Crystal	Space group	System	Method	Result
Sr2InGaO5	Cmc2_1	T = 600 K	DFT (r2SCAN)	lattice thermal conductivity 2.5 W/(m K); isotopically pure lattice thermal conductivity 2.5 W/(m K); lattice thermal conductivity in 100 nm grains 2.1 W/(m K); lattice thermal diffusivity 0.86 mm²/s; isochoric heat capacity 2.88 MJ/(m³ K); heat capacity weighted anharmonic linewidth percent of frequency 4.7
MgZn3O4	Cm	T = 600 K	DFT (r2SCAN)	frequency below which heat is carried in 100 nm grains (50%) 93 cm-1; frequency below which heat is carried in 100 nm grains (90%) 210 cm-1